DFT results

Task: estimate the r2SCAN+rVV10, averaged at 300 K result for Mg2SnGeP4 (space group I-4).
Answer: average hole effective mass 0.61 mₑ

Q: What does r²SCAN give for GdNiZn (space group #189)?
A: The average volume per atom is 17.9 Å³/atom.

Q: What does r²SCAN give for C at an interstitial site (Cᵢ) in HoNi₂Al₅ (space group #71) (remark: 4f moments left out)?
A: The E_b of one added C atom is -1.50 eV, the lattice volume expansion due to a single carbon interstitial is 2.8 Å3 and the M_tot(host cell + one C atom) − M_tot(host cell) is 0.00 μB.

Q: What does r²SCAN give for Zr₂V₃Si₄(113̄) (space group #14)?
A: The E_surf is 2.43 J/m^2.

Q: What does HSE06 with spin-orbit coupling where it matters, averaged at 300 K, over all directions give for Ag₂HgGeTe₄ (space group #82)?
A: The direction-averaged hole mass from HSE06 is 0.48 mₑ.

Task: estimate the r2SCAN+rVV10 result for LiAlGeS₄(112) (space group #82).
Answer: E_surf 0.82 J/m^2

Q: What does an optimally tuned hybrid with spin-orbit coupling give for dolomite-type MgSn(BO₃)₂?
A: The calculated E_gap is 7.30 eV.

Task: estimate the r2SCAN+rVV10 result for Tl₂Mg₃Cl₈(100) (space group #12).
Answer: E_surf 0.17 J/m^2

Q: What does r²SCAN give for Na₂HfO₃ (space group #12)?
A: The modulus of elasticity in shear is 62 GPa and the elastic modulus (E) is 153 GPa.

Task: estimate the r²SCAN result for half-Heusler ScNiSb.
Answer: E_form -0.98 eV atom⁻¹

Task: estimate the r²SCAN result for MnFe₃Al₄(104) (space group #123) (remark: on (104), next to Mn).
Answer: E_a(CH₄(g) dissociative adsorption, r2SCAN) 1.066 eV and DFT-r2SCAN transition-state energy for bond cleavage in CH₄ 1.07 eV

Q: What does r²SCAN give for NaYIrO₄ (space group #62)?
A: The maximum local magnetic moment is 0.50 μB, the μ_0M is 0.00 T and the E(lowest non-FM order) − E(FM) is -6 meV per magnetic atom.